Fe4Co [I4/mmm] by r2SCAN meta-GGA -> formation enthalpy -0.11 eV atom⁻¹